Computed values

Compound, Space group, System, Functional, Volume per atom [Å^3/atom]
monoclinic In2Al2NAs3, "Pm, No. 6", +2.4% [100] uniaxial strain, DFT (LDA), 20.8